{"compound": "HfWO4", "space_group": "P-421m", "method": "r2SCAN", "heat of formation [eV/atom]": -2.8}